ordered FeSe0.5Te0.5 (P3m1) by DFT-PBE → volume per atom 18.7 Å³ per atom